Calculated properties

When CaBiO2I (#107) (on the lattice of PbBiO2I) is calculated with DSH, the absorption edge at α = 10 μm⁻¹ is 3.959 eV, the R at 589 nm is 14.20 %, the n at 589 nm is 2.209, the 589 nm extinction coefficient is 0.000, the n at 193 nm is 2.590 and the 193 nm extinction coefficient is 1.283.
We ran r²SCAN on Ga4AlBN6 (R3) (-1% uniaxial strain along [0001]) and found that its average Poisson strain is 0.199 %.
When magnesium tantalum sulfide (MgTa2S6) (#44) is calculated with r²SCAN, the hole eff. mass (directional harmonic avg.) is 0.469 m₀.
We ran GGA-PBEsol on yttrium ruthenium gallium boride (YRu2Ga2B) (#123) and found that its in-plane ρ0 × λ (⊥ c) is 21.09 10⁻¹⁶ Ω m², its (ρλ)_c is 23.97 10⁻¹⁶ Ω m², its Poisson's ratio (Hill) is 0.252, its vL (polycrystal) is 6.094 km/s, its speed of sound (shear waves, polycrystal) is 3.511 km/s and its θD from elastic constants is 467.3 K.
When zirconium titanium tin selenide (ZrTiSnSe6) (#156) is calculated with r²SCAN+D3(BJ), the cell length a is 3.728 Å, the unit-cell edge length c is 18.41 Å, the ρ_calc is 5.483 g/cm³ and the ⟨dNN⟩ is 2.651 Å.
We ran GGA-PBEsol on strontium platinum gold nitride (Sr2PtAuN) (#123) and found that its volume per atom is 21.6 A^3/atom.
We ran AM05 on the Ba-Ag-Ga compound Ba2Ag3Ga (#25) and found that its ΔHf is -0.26 eV/atom.
We ran WC on Ca4PNBr2 (P2/m) and found that its computed Eg is 1.31 eV.
We ran r²SCAN on Y2Mn2IrRuGe4 (#21) and found that its volume per atom is 17.4 A^3/atom.
We ran r²SCAN on K4InI3Br2 (#12) (+3% uniaxial strain along [010], other dimensions held) (remark: without LO-TO splitting) and found that its ω_max(Γ) is 124 1/cm.
When BAl4Sb3As2 (#160) is calculated with GGA-PBEsol, the computed Eg is 0.00 eV.
We ran optB88-vdW on the Ta-Nb-Ni-Pd compound Ta2Nb2NiPd (#99) and found that its average DOS within approximately ±0.4 eV of the Fermi level is 0.811 states/eV per atom.